DFT results

r²SCAN gives GaAl3O6 in #8 (temperature: 300, grain: 20) a highest principal lattice thermal conductivity (LTC) at room temperature from an r2SCAN phonon BTE calculation of 35.42 W/m-K, a r2SCAN-BTE orientationally averaged lattice thermal conductivity at room temperature in the isotopically pure limit of 25.96 W/m-K, a r2SCAN BTE 4ph share of heat-carrying phonon scattering at room temperature of 3.0 %, a Λ at κ_cum/κ_L = 0.5 (r2SCAN phonon BTE, 300 K) of 65.5 nm, a κ_ph,a (300 K, r2SCAN BTE) of 18.47 W/m-K and a r2SCAN lattice thermal conductivity κ_L in the b direction at room temperature from the phonon Boltzmann equation of 35.42 W/m-K.